Simulation summary

We ran r2SCAN+rVV10 on Lu3SnC(100) (space group #221) and found that its surface energy is 1.36 J/m2.
We ran DFT (r2SCAN) on GdHg3(21-30) (space group #194) and found that its surface energy is 0.73 J/m2.